{"compound": "W(100) without adsorbates", "system": "one impact of a neutral 8 eV He atom, incident along the normal, on a line that passes 1.87 Å from W at the top and 1.94 Å from W at the top, slab at 0 K", "method": "r²SCAN molecular dynamics", "remark": "one trajectory, not a mean", "peak depth of the impinging He relative to the slab's highest atom (negative on the vacuum side) [Å]": 0.19, "smallest projectile–W internuclear distance during the collision [Å]": 1.36, "maximum E_recoil over all W atoms of the slab [eV]": 0.39}